We ran GGA-PBEsol on carborundum (P6₃/mmc, no. 194) and found that its electronic density of states near the Fermi level (within about 0.2 eV) is 0.118 states/eV per atom.
When a sheet of TaMoSe₄ (Cm, no. 8) (1 layer) is calculated with DFT-LDA, the electronic density of states near the Fermi level (within about 0.2 eV) is 0.576 states/eV per atom.
When the (010) surface plane of ordered NiGe₀.₅Si₀.₅ (Pmn2₁, no. 31) (5.3 Å film) is calculated with DFT-LDA (remark: doubtful), the electronic density of states near the Fermi level (within about 0.2 eV) is 0.682 states/eV per atom.
We ran r2SCAN meta-GGA on the (0001) surface plane of MoAlSi (P3₂12, no. 153) (6.6 Å film) and found that its electronic density of states near the Fermi level (within about 0.2 eV) is 0.735 states/eV per atom.
We ran optB88-vdW on the (110) surface plane of Hf₂PtCu (P4/mmm, no. 123) (9.4 Å film) and found that its electronic density of states near the Fermi level (within about 0.2 eV) is 0.938 states/eV per atom.
We ran GGA-PBE on a (110) film of WGeSi (about 12 Å thick) and found that its electronic density of states near the Fermi level (within about 0.2 eV) is 0.628 states/eV per atom.
When CuGaSTe (Pm, no. 6) is calculated with DFT-LDA, the electronic density of states near the Fermi level (within about 0.2 eV) is 0.481 states/eV per atom.
When the (010) surface of Ga2Al3 (C2/m) (8.8 Å film) is calculated with r2SCAN meta-GGA (remark: doubtful), the electronic density of states near the Fermi level (within about 0.2 eV) is 0.511 states/eV per atom.
When the (0001) surface of AgMg3 (P63/mmc) (4.9 Å film) is calculated with LDA (VWN), the electronic density of states near the Fermi level (within about 0.2 eV) is 0.551 states/eV per atom.
We ran GGA-PBE on hcp elemental cadmium and found that its electronic density of states near the Fermi level (within about 0.2 eV) is 0.220 states/eV per atom and its average vF is 14.26 10⁵ m/s.
We ran GGA-PBE on the (001) surface plane of rocksalt hafnium(III) nitride (6.8 Å film) and found that its electronic density of states near the Fermi level (within about 0.2 eV) is 0.311 states/eV per atom.
We ran GGA-PBEsol on TiMoN (Imma, no. 74) and found that its electronic density of states near the Fermi level (within about 0.2 eV) is 0.608 states/eV per atom.
We ran GGA-PBEsol on RuRh2Co2 (I4/mmm) and found that its electronic density of states near the Fermi level (within about 0.2 eV) is 1.136 states/eV per atom, its spin polarization near the Fermi level is -20.53 % and its highest spin magnetic moment among all atomic sites is 1.778 Bohr magnetons.
We ran GGA-PBEsol on the (100) surface plane of D022 VPt₃ (I4/mmm, no. 139) (3.8 Å film) and found that its electronic density of states near the Fermi level (within about 0.2 eV) is 1.217 states/eV per atom, its spin polarization near the Fermi level is 24.60 % and its highest spin magnetic moment among all atomic sites is 0.685 Bohr magnetons.
When the (101̄0) surface plane of In₃AsSb₂ (P3̄m1, no. 164) (10.6 Å film) is calculated with GGA-PBEsol (remark: doubtful), the electronic density of states near the Fermi level (within about 0.2 eV) is 0.416 states/eV per atom.
We ran DFT-LDA on a (001) film of GdSb (about 9 Å thick, with La for the outermost Gd) (remark: doubtful) and found that its electronic density of states near the Fermi level (within about 0.2 eV) is 0.149 states/eV per atom and its spin polarization near the Fermi level is -9.33 %.
When the (101) surface plane of D0c Pt₃Al (8.9 Å film) is calculated with PW91, the electronic density of states near the Fermi level (within about 0.2 eV) is 0.864 states/eV per atom.
We ran GGA-PBEsol on the (001) surface plane of NiFe (Pmma, no. 51) (12.9 Å film) and found that its electronic density of states near the Fermi level (within about 0.2 eV) is 0.802 states/eV per atom, its spin polarization near the Fermi level is -53.13 % and its highest spin magnetic moment among all atomic sites is 2.797 Bohr magnetons.
We ran GGA-PBEsol on the (010) surface plane of Nb₄CN (P2₁/m, no. 11) (9.3 Å film) and found that its electronic density of states near the Fermi level (within about 0.2 eV) is 0.756 states/eV per atom.
When TiPdSi₂ (P2₁/m, no. 11) is calculated with PW91, the electronic density of states near the Fermi level (within about 0.2 eV) is 0.339 states/eV per atom.
When a (001) film of W₂Mo₅ (about 10 Å thick ({411} on the underlying cubic axes), with Ru for the outermost Mo) is calculated with r2SCAN meta-GGA, the electronic density of states near the Fermi level (within about 0.2 eV) is 0.848 states/eV per atom.
When the (112̄0) surface plane of CoCu (P6̄m2, no. 187) (7.4 Å film) is calculated with DFT-LDA, the electronic density of states near the Fermi level (within about 0.2 eV) is 1.141 states/eV per atom, the spin polarization near the Fermi level is -74.66 % and the highest spin magnetic moment among all atomic sites is 1.739 Bohr magnetons.
When PtNi₂ (P3̄m1, no. 164) is calculated with GGA-PBE, the electronic density of states near the Fermi level (within about 0.2 eV) is 1.547 states/eV per atom, the average vF is 2.907 10⁵ m/s, the spin polarization near the Fermi level is -76.22 % and the highest spin magnetic moment among all atomic sites is 0.753 Bohr magnetons.
When the (111) surface plane of alpha′-Ag₃In (Pm3̄m, no. 221) (14.7 Å film) is calculated with r²SCAN+SOC (remark: doubtful), the electronic density of states near the Fermi level (within about 0.2 eV) is 0.432 states/eV per atom.
We ran GGA-PBEsol on the (100) surface plane of PdAg₃ (I4/mmm, no. 139) (6.2 Å film) and found that its electronic density of states near the Fermi level (within about 0.2 eV) is 0.304 states/eV per atom.
When the (101) surface plane of CuAl2-type AgIn₂ (4.3 Å film) is calculated with revPBE (remark: doubtful), the electronic density of states near the Fermi level (within about 0.2 eV) is 0.594 states/eV per atom.
When the (100) surface of NaYBi (I4/mmm) (6.7 Å film) is calculated with GGA-PBE, the electronic density of states near the Fermi level (within about 0.2 eV) is 0.772 states/eV per atom.
When a sheet of 1T-chromium ditelluride (P3̄m1, no. 164) (2 layers) is calculated with DFT-LDA, the electronic density of states near the Fermi level (within about 0.2 eV) is 0.646 states/eV per atom, the spin polarization near the Fermi level is 48.62 % and the highest spin magnetic moment among all atomic sites is 3.236 Bohr magnetons.
We ran GGA-PBE on the (100) surface of LaPd2Ge2 (I4/mmm) (6.5 Å film) and found that its electronic density of states near the Fermi level (within about 0.2 eV) is 0.880 states/eV per atom.
When the (110) surface of HfPdAl (F-43m) (4.3 Å film) is calculated with AM05, the electronic density of states near the Fermi level (within about 0.2 eV) is 1.187 states/eV per atom.
When ordered Sn₀.₅Ge₀.₅ (Pmm2, no. 25) is calculated with SCAN, the electronic density of states near the Fermi level (within about 0.2 eV) is 0.089 states/eV per atom.
We ran DFT-LDA on the (0001) surface plane of hcp gold (17.1 Å film) and found that its electronic density of states near the Fermi level (within about 0.2 eV) is 0.270 states/eV per atom.